Calculated properties

| Compound | Space group | System | Functional | Remark | Result |
|---|---|---|---|---|---|
| orthorhombic Cu3LaO7Pb2 | Pmmm | - | r2SCAN | - | density 8.28 g/cm³; energy above competing phases 142 meV/atom; cohesive energy 4.52 eV/atom; states at Fermi level 0.25 per eV per atom |
| Sc3ZnO | Pm-3m | - | r2SCAN | - | shear modulus 83 GPa; Young's modulus 199 GPa |
| monoclinic C4LaSr | P2/c | - | r2SCAN | - | density 4.21 g/cm³; cohesive energy 6.22 eV/atom; states at Fermi level 0.28 per eV per atom |
| tetragonal BaGeLi2S4 | I-42m | (100) surface | r2SCAN | - | ionization potential 6.3 eV |
| orthorhombic Bi3NbO7 | C2221 | - | HSE06 | without LO-TO splitting | highest zone-center phonon frequency 846 cm⁻¹ |
| Cs4CoTiO6 | Amm2 | - | r2SCAN+U | - | shear modulus 13 GPa; Young's modulus 36 GPa |
| tetragonal Be6Cu6Zn | I4/mmm | - | r2SCAN | - | net magnetic moment 0.0 μB per atom |
| monoclinic Au9RhY5 | Cm | - | r2SCAN | - | bulk modulus 108 GPa |
| trigonal O6Pt2Ti | P321 | (03-32) surface | r2SCAN+U | - | surface energy 1.6 J/m² |
| FeB-type HfSi | - | - | r2SCAN, from the Fermi surface | - | mean plasma frequency 2.94 eV |
| cubic Laves phase LuCo2 | Fd-3m | - | PBEsol, Reuss's bound at 300 K | - | Reuss bulk modulus at 300 K by PBEsol 133.9 GPa |
| delafossite CuInO2 | R-3m | temperature: 300, grain: 50 | Boltzmann equation in PET-MAD, on a structure that the potential relaxed and DFT didn't | - | share of the lattice thermal conductivity that is tunnelling between modes at 300 K by the Boltzmann equation in a learned potential 0.65 %; share of the heat-carrying phonons' scattering that is by four-phonon collisions at 300 K by the Boltzmann equation in a learned potential 8.8 %; free path beyond which half of the heat is carried at 300 K by the Boltzmann equation in a learned potential 64.7 nm; lattice thermal conductivity along a at 300 K by the Boltzmann equation in a learned potential 14.55 W/(m K); lattice thermal conductivity along b at 300 K by the Boltzmann equation in a learned potential 14.55 W/(m K); lattice thermal conductivity along c at 300 K by the Boltzmann equation in a learned potential 24.34 W/(m K) |
| tetragonal Pd5Zn2 | I4/mmm | - | LDA | - | shear modulus 62 GPa; Young's modulus 170 GPa |
| monoclinic LiMg5RbTe8Zn2 | C2 | - | HSE06, on the structure from r2SCAN | - | electronic permittivity in HSE06 4.05 |
| Sc3TaO7 | C2/m | - | HSE06 | - | computed band gap 4.6 eV |
| Cs5TlSc2(BO3)4 | P-1 | - | r2SCAN | - | shear modulus 11 GPa; Young's modulus 28 GPa |
| tetragonal Co3FeGa4 | P4/mmm | - | r2SCAN | - | largest atomic moment 2.36 μB; magnetisation 0.00 T; size of the spin polarisation at Fermi level 0.00 %; lead of parallel spins over the best other order -14 meV per magnetic atom |
| rhombohedral InTe | R3m | - | r2SCAN+rVV10 | - | shear modulus 14 GPa; Young's modulus 34 GPa |
| monoclinic Al2Mn5Si10V | P2 | double counting: fixed, bands: r2scan, kelvin: 600 | r2SCAN+DMFT at 600 K with a fixed double counting | with mostly assumed scattering | paramagnet's electronic thermal conductivity at 600 K by DMFT 3.1 W/(m K) |
| trigonal Bi4Pb7Se2Te11 | P-3m1 | - | HSE06 | without spin-orbit coupling | computed band gap 0.7 eV |
| triclinic O6PoTi2 | P-1 | - | r2SCANh | - | formation energy -2.6 eV per atom |
| K2FeAlO4 | I-4 | - | r2SCAN+U | - | computed least direct gap 3.51 eV |
| orthorhombic PRhS | Pca21 | - | HSE06 | - | computed least direct gap 2.55 eV; computed band gap with spin-orbit coupling 2.20 eV |
| orthorhombic CaN2O2Zr2 | Cmc21 | - | HSE06 | - | computed least direct gap 2.89 eV |